At the r²SCAN, with faces that a learned potential relaxed and DFT didn't level, Zr$_{2}$CH [P3m1] (face: (0 0 1)) shows a 5 nm particle formation energy from slabs optimized with a machine learning potential rather than DFT of -0.600 eV per atom. At the r²SCAN, with faces that a learned potential relaxed and DFT didn't level, BaTm$_{2}$O$_{4}$ [Pnma] shows a 5 nm particle formation energy from slabs optimized with a machine learning potential rather than DFT of -3.536 eV per atom. According to r²SCAN, with faces that a learned potential relaxed and DFT didn't, PbFCl-type calcium hydride chloride (face: (0 0 1)) has a 5 nm particle formation energy from slabs optimized with a machine learning potential rather than DFT of -1.684 eV per atom. According to r²SCAN, with faces that a learned potential relaxed and DFT didn't, Y$_{3}$CNF$_{2}$ [R3m] has a 5 nm particle formation energy from slabs optimized with a machine learning potential rather than DFT of -2.332 eV per atom. At the r²SCAN, with faces that a learned potential relaxed and DFT didn't level, Cs$_{2}$CaF$_{4}$ [I4/mmm] shows a 5 nm particle formation energy from slabs optimized with a machine learning potential rather than DFT of -3.431 eV per atom. According to PBEsol, with faces that a learned potential relaxed and DFT didn't, Ti$_{2}$Ag$_{2}$N [P$\bar{3}$m1] has a 5 nm particle formation energy from slabs optimized with a machine learning potential rather than DFT of -0.642 eV per atom. According to r²SCAN, with faces that a learned potential relaxed and DFT didn't, hexagonal lanthanum sesquioxide [P$\bar{3}$m1] (face: (0 0 1)) has a 5 nm particle formation energy from slabs optimized with a machine learning potential rather than DFT of -3.543 eV per atom. At the r²SCAN, with faces that a learned potential relaxed and DFT didn't level, Li2EuS2 [P-3m1] shows a 5 nm particle formation energy from slabs optimized with a machine learning potential rather than DFT of -1.778 eV per atom. At the r²SCAN, with faces that a learned potential relaxed and DFT didn't level, EuMgF$_{4}$ [Cmc2$_{1}$] shows a 5 nm particle formation energy from slabs optimized with a machine learning potential rather than DFT of -3.866 eV per atom. At the r²SCAN, with faces that a learned potential relaxed and DFT didn't level, β-barium fluorozirconate shows a 5 nm particle formation energy from slabs optimized with a machine learning potential rather than DFT of -4.104 eV per atom. At the r²SCAN+rVV10, with faces that a learned potential relaxed and DFT didn't level, AgSbTe2 [P4/mmm] (face: (0 0 1)) shows a 5 nm particle formation energy from slabs optimized with a machine learning potential rather than DFT of 0.045 eV per atom. At the r²SCAN, with faces that a learned potential relaxed and DFT didn't level, Na2ZrAs2 [P-3m1] (face: (0 0 1)) shows a 5 nm particle formation energy from slabs optimized with a machine learning potential rather than DFT of -0.715 eV per atom. According to r²SCAN+rVV10, with faces that a learned potential relaxed and DFT didn't, Na$_{2}$Ca$_{2}$Eu [P$\bar{3}$m1] (face: (0 0 1)) has a 5 nm particle formation energy from slabs optimized with a machine learning potential rather than DFT of 0.137 eV per atom. At the r²SCAN, with faces that a learned potential relaxed and DFT didn't level, europic fluoride [Cmcm] shows a 5 nm particle formation energy from slabs optimized with a machine learning potential rather than DFT of -3.902 eV per atom. At the r²SCAN, with faces that a learned potential relaxed and DFT didn't level, EuSiF$_{6}$ [R$\bar{3}$m] shows a 5 nm particle formation energy from slabs optimized with a machine learning potential rather than DFT of -3.701 eV per atom. At the r²SCAN, with faces that a learned potential relaxed and DFT didn't level, ZnO [F-43m] shows a 5 nm particle formation energy from slabs optimized with a machine learning potential rather than DFT of -1.499 eV per atom. At the r²SCAN, with faces that a learned potential relaxed and DFT didn't level, NiAs-type AuSn shows a 5 nm particle formation energy from slabs optimized with a machine learning potential rather than DFT of 0.040 eV per atom. According to r²SCAN+rVV10, with faces that a learned potential relaxed and DFT didn't, Lu4C2PI [P-6m2] has a 5 nm particle formation energy from slabs optimized with a machine learning potential rather than DFT of -0.867 eV per atom. At the r²SCAN+rVV10, with faces that a learned potential relaxed and DFT didn't level, SrScSb [I4/mmm] shows a 5 nm particle formation energy from slabs optimized with a machine learning potential rather than DFT of -0.812 eV per atom. According to r²SCAN, with faces that a learned potential relaxed and DFT didn't, BiSF [I4/m] has a 5 nm particle formation energy from slabs optimized with a machine learning potential rather than DFT of -1.266 eV per atom.